Simulation summary

## clean (0001) surface of ruthenium, tetrakis(dimethylamido)hafnium adsorbed on a full inhibitor layer of acetylacetone (enol) (bound by Hacac → C5H7O2* + ½ H2; 2.5 per nm²), less one molecule per cell,, 1.57 nm² cell
transition-state theory on rev-vdW-DF2//r2SCAN+rVV10 results
remark: not checked against measurements; with estimated vibrations
Arrhenius Ea for molecular desorption at 250 °C: 0.70 eV
log10 of the rate coefficient for molecular desorption in s⁻¹ at 150 °C: 10.7
log10 of the rate coefficient for molecular desorption in s⁻¹ at 250 °C: 12.3

## amorphous SiO2 with 4.1 OH per nm², trimethylindium adsorbed, 1.45 nm² cell
transition-state theory on optB88-vdW//r2SCAN+rVV10 results
remark: not checked against measurements; one patch of a glass that a learned potential made; the slab has a lower form
Arrhenius Ea for molecular desorption at 250 °C: 0.70 eV
log10 of the rate coefficient for molecular desorption in s⁻¹ at 150 °C: 9.6
log10 of the rate coefficient for molecular desorption in s⁻¹ at 250 °C: 11.2
log10 of the rate coefficient for molecular desorption in s⁻¹ at 350 °C: 12.3
log10 of the rate coefficient for molecular desorption in s⁻¹ at 450 °C: 13.0

## clean (110) surface of molybdenum, bis(ethylbenzene)molybdenum adsorbed on a full inhibitor layer of bis(dimethylamino)dimethylsilane (bound by SiMe2(NMe2)2 → SiC6H17N2* + ½ H2; 2.0 per nm²), less one molecule per cell,, 1.54 nm² cell
transition-state theory on optB88-vdW//r2SCAN+rVV10 results
remark: not checked against measurements; a structure isn't fully relaxed; with estimated vibrations
Arrhenius Ea for molecular desorption at 250 °C: 2.44 eV
log10 of the rate coefficient for molecular desorption in s⁻¹ at 150 °C: -10.0
log10 of the rate coefficient for molecular desorption in s⁻¹ at 250 °C: -4.4
log10 of the rate coefficient for molecular desorption in s⁻¹ at 350 °C: -0.7

## clean (110) surface of tungsten, bis(tert-butylimido)bis(dimethylamido)molybdenum adsorbed on a full inhibitor layer of pyridine (bound by pyridine → C5H4N* + ½ H2; 4.7 per nm²), less one molecule per cell,, 1.48 nm² cell
transition-state theory on r2SCAN+rVV10 results
remark: not checked against measurements; with estimated vibrations
Arrhenius Ea for molecular desorption at 250 °C: 1.11 eV
log10 of the pre-exponential factor for molecular desorption in s⁻¹ at 250 °C: 19.7
log10 of the rate coefficient for molecular desorption in s⁻¹ at 150 °C: 6.4
log10 of the rate coefficient for molecular desorption in s⁻¹ at 250 °C: 9.0
log10 of the rate coefficient for molecular desorption in s⁻¹ at 350 °C: 10.7